First-principles data

[PBEsol] Al₂O₃ in P3₁21, (0001) facet, 5.5 Å thick film: E_vac − E_CBM = 3.39 eV; vs lab value: Al2O3 (amorphous): electron affinity 3 eV
[HSEsol] Al₃BN₄ in P4̄2m, ε_biaxial = +2.4%, strain plane (001): calculated maximum gap around the Fermi energy = 4.244 eV, calculated HOMO-LUMO energy gap ΔEHL = 4.244 eV
[MACE-MPA-0 (machine-learned potential)] SrPbTiSnO6 in F-43m: formation energy from the elements = -2.41 eV/atom
[PBE] Mg3Cd in P63/mmc, neutral Cd vacancy, 24-atom cell (remark: doubtful): mean density of states in a window of roughly ±0.4 eV centred on EF = 0.381 states/eV per atom
[PBEsol] AlAs₂GaIn₃P₃ in Pm: mixing energy relative to In₄GaP₃As₂ and Al₄GaP₃As₂ in the R3m structure = 7.071 meV per atom
[PBE] AlCu in R-3m, neutral Al-on-Cu antisite, 32-atom cell: average outward displacement of the defect's nearest neighbors = 0.024 angstrom, displacement d_max of the most displaced host atom = 0.079 angstrom
[r2SCAN] B2 KCl in Pm-3m, (110) surface, 10.6 Å film: E_vac − E_CBM = 0.76 eV; vs lab value: KCl (Fm-3m): electron affinity 0.38 eV (single crystal, additively coloured crystal with K colloids, 300-450 C, assuming metal work function 2.2 eV, electronic conductivity temperature dependence)
[LAK] AlO₆ScY₂ in P6̄m2, (112̄0) facet, 7.0 Å thick film: valence band maximum below the vacuum level = 5.41 eV
[PET-MAD-S 1.6 (machine-learned potential)] Ge3SnSi2N8 in Pm: volume per atom = 12.3 Å³/atom
[rev-vdW-DF2] WSeTe in P3m1, neutral Se vacancy (site 4 of 4), 36-atom cell: average outward displacement of the defect's nearest neighbors = -0.133 angstrom, displacement d_max of the most displaced host atom = 0.151 angstrom
[r2SCAN] Ag₂CdMg in Fm3̄m, (110) facet, 4.7 Å thick film (remark: doubtful): mean density of states in a window of roughly ±0.2 eV centred on EF = 0.467 states/eV per atom
[LAK] C₂NbTa in P3m1: mean density of states in a window of roughly ±0.4 eV centred on EF = 0.717 states/eV per atom
[PBEsol] B₁₂Y in Fm3̄m, (001) facet, 7.5 Å thick film: mean nearest-neighbour distance = 1.750 angstrom, extent of the slab's atomic coordinates along the surface normal = 6.009 angstrom, minimum interatomic distance = 1.649 angstrom
[PBEsol] HfSi₄Ti in F222 (remark: doubtful: it includes the strain energy of another functional's geometry): formation energy from the elements = -0.61 eV/atom
[PBEsol] α-quartz O₂Si in P3₁21, (0001) facet, 9.2 Å thick film: calculated VBM–CBM gap = 3.61 eV; vs lab value: bulk O2Si (α-quartz, P3121): band gap 8.9 eV
[PET-OMat-S (machine-learned potential)] Si2SnGe in P31m: formation energy from the elements = 0.09 eV/atom
[MACE-MPA-0 (machine-learned potential)] bcc Fe in Im-3m, (111) surface, 9.7 Å film: surface energy per unit area = 2.70 J m-2; vs lab value: Fe (Im-3m): mean surface energy 2.1 J/m² (generally measured just below the melting point)
[LDA] Se₃TeW₂ in P2₁/m, nanosheet, number of layers: 1: calculated VBM–CBM gap = 1.51 eV
[r2SCAN] monoclinic LaTaO4 in P21/c, (001) surface, 7.6 Å film: valence band maximum below the vacuum level = 5.87 eV
[HSE06@PBE] S in P3₁21, ε_biaxial = +1.5%, strain plane (0001): calculated maximum gap around the Fermi energy = 2.909 eV, calculated HOMO-LUMO energy gap ΔEHL = 2.909 eV; vs lab value: unstrained S (Fddd): band gap 2.6 eV (300 K)
[PBE+D3(BJ)] Se₂Te₂TiZr in Pm, nanosheet, number of layers: 1: mean nearest-neighbour distance = 2.654 angstrom, separation of the outermost nuclei along the surface normal = 3.416 angstrom, a-axis lattice constant = 3.698 angstrom, cell length b = 6.448 angstrom
[PBEsol] TiPdSi2 in Pmn21: a-axis lattice constant = 3.910 angstrom, cell length b = 5.723 angstrom, lattice parameter c = 5.042 angstrom, ρ_calc = 6.194 g/cm³, mean nearest-neighbour distance = 2.529 angstrom, minimum interatomic distance = 2.508 angstrom
[PBE+D3(BJ)] alpha-OSn, nanosheet, 4 ML: mean nearest-neighbour distance = 2.242 angstrom, separation of the outermost nuclei along the surface normal = 16.70 angstrom, mean interlayer spacing ⟨d⟩ = 4.785 angstrom
[PET-OMat-S (machine-learned potential)] Al₂CoCu in P4/mmm (remark: without LO-TO splitting): ω_max(Γ) = 354 cm-1